compound & space group & case & functional & remark & result \\
\hline
AuCsHgO$_2$ & Cmme & - & MACE-MPA-0 (machine-learned potential) & - & lowest optical phonon at the zone centre (negative if imaginary) -27.81 cm⁻¹ \\
Hf$_2$NiSi$_4$Ti & Pmm2 & - & MS2 & doubtful: it includes the strain energy of another functional's geometry & formation energy -0.3 eV per atom \\
BaSrPt2Ge6 & Amm2 & - & r2SCAN & - & formation energy -0.7 eV per atom \\
CoMo & Pm$\bar{3}$m & - & PBEsol & not the ground state & density of states within about 0.2 eV of the Fermi level 1.772 states/eV per atom; mean Fermi velocity 2.976 10⁵ m/s; spin polarisation near the Fermi level -33.58 %; elastic constant C11 152.6 GPa; elastic constant C12 299.9 GPa; elastic constant C44 110.9 GPa \\
Ag4Ni4Bi & I4/mmm & - & HSE06 & - & theoretical band gap 0.0 eV \\
TiSi2-type Al$_2$Ru & - & - & PET-OMat-S (machine-learned potential) & - & volume 14 Å³ per atom \\
Ga$_7$Ti & Fm$\bar{3}$m & (001)-plane biaxial strain: +1%, cell clamped out of plane & MACE-MPA-0 (machine-learned potential) & - & energy relative to the unstrained cell 1.680 meV/atom; mean in-plane stress, positive in tension 1.535 GPa \\
Hf2TaGe6 & C222 & - & HSE06 & - & theoretical band gap 0.0 eV \\
CdLa$_2$O$_2$PdSb$_2$ & P$\bar{4}$m2 & - & PBEsol & - & formation energy -1.8 eV per atom \\
Ni$_3$Te$_4$ & C2/m & cell parameters taken from Sn$_3$Te$_4$ & HSE06 & doubtful & density of states within about 0.2 eV of the Fermi level 0.576 states/eV per atom \\
AlAsIn$_3$P$_3$ & Cm & under biaxial strain of +2.4% in the (010) plane & r2SCAN & - & volume 26 Å³ per atom \\
CaCoP$_2$Rh & I$\bar{4}$m2 & - & PBEsol & without LO-TO splitting & highest zone-center phonon frequency 373 cm⁻¹ \\
F$_6$GaNi & R$\bar{3}$ & FM ordering & OFR2 & - & net magnetic moment 0.1 μB per atom \\
MnZnZr$_2$ & P4/mmm & - & r2SCAN+rVV10 & - & formation energy -0.1 eV per atom \\
V3C & Cmcm & - & GFN1-xTB (tight binding) & doubtful: it relaxed to a cell whose proportions differ from the given one's by over 8% & volume 12 Å³ per atom \\
TaNiCo4 & F-43m & - & HSE06 & doubtful: the run may have ended in a false, metastable or unconverged electronic or spin state & volume 12 Å³ per atom \\